| crystal | system | functional | remark | result |
|---|---|---|---|---|
| *CH<sub>3</sub>CH<sub>2</sub>CH<sub>2</sub> → *CH<sub>3</sub>CH<sub>2</sub>CH + *H over Mo(321) | - | harmonic transition-state theory on rev-vdW-DF2 | this method missed its lab check on barriers | log10(k<sub>f</sub>/s⁻¹) at 200 °C 7.1; log10(k<sub>f</sub>/s⁻¹) at 300 °C 8.0; log10(k<sub>f</sub>/s⁻¹) at 400 °C 8.7; log₁₀(k_−1/s⁻¹), reverse step, per site with θ = 1 for each reacting adsorbate, T = 300 °C 6.0 |
| SiI<sub>3</sub>CH<sub>3</sub>_ad → SiI<sub>2</sub>CH<sub>3</sub>_ad + I_ad on TiSi<sub>2</sub>(021) (C49 phase, Si termination, axes b > c > a) | - | harmonic transition-state theory on r2SCAN+rVV10//rev-vdW-DF2 | the same calculation in rev-vdW-DF2 missed its lab check on barriers | log10(k<sub>f</sub>/s⁻¹) at 200 °C 11.4; log10(k<sub>f</sub>/s⁻¹) at 300 °C 11.6; log10(k<sub>f</sub>/s⁻¹) at 400 °C 11.7; log₁₀(k_−1/s⁻¹), reverse step, per site with θ = 1 for each reacting adsorbate, T = 300 °C -2.6; reactive sticking coefficient at 300 °C (log10) -1.5 |
| *CH<sub>3</sub>O → *CH<sub>3</sub> + *O over Ru(10-11) | - | harmonic transition-state theory on optB88-vdW//rev-vdW-DF2 | the same calculation in rev-vdW-DF2 missed its lab check on barriers | log10(k<sub>f</sub>/s⁻¹) at 200 °C 0.1; log10(k<sub>f</sub>/s⁻¹) at 300 °C 2.4; log10(k<sub>f</sub>/s⁻¹) at 400 °C 4.0; log₁₀(k_−1/s⁻¹), reverse step, per site with θ = 1 for each reacting adsorbate, T = 300 °C -5.8 |
| the reaction H2* → 2 H* on Ir(111) precovered with 15.5 Zn per nm² | 1.03 nm² cell | harmonic transition-state theory on optB88-vdW//rev-vdW-DF2 | the same calculation in rev-vdW-DF2 missed its lab check on clean surfaces' barriers; only an estimate, as no saddle converged | log10(k<sub>f</sub>/s⁻¹) at 200 °C -5.1; log10(k<sub>f</sub>/s⁻¹) at 300 °C -2.5; log10(k<sub>f</sub>/s⁻¹) at 400 °C -0.7; log₁₀(k_−1/s⁻¹), reverse step, per site with θ = 1 for each reacting adsorbate, T = 300 °C 7.9; reactive sticking coefficient at 300 °C (log10) -13.7 |